Calculated properties

crystal & system & functional & remark & Marcus barrier for conduction-band electron capture by the +1 charge state [eV] \\
\hline
baddeleyite-type HfO2 & P_O defect, O sublattice position coordinated by 3 Hf atoms, mean separation 2.08 Å, total spin magnetization 0 μB (charge state +1), 1 μB (charge state 0) & DD-r²SCAN & it has rearranged away from the named sites; a lower electronic state was found; one charge is never the lowest (negative U); the carrier changes its orbital on the way; such barriers missed their lab check, and real ones can be far lower & 0.02 \\
Si & As_i defect, spin magnetic moments of 0 and 1 μB in charge states +1 and 0, respectively & HISS & the carrier moves to other atoms on the way, and a lower barrier may exist; one vibration describes it poorly; such barriers missed their lab check, and real ones can be far lower & 0.23 \\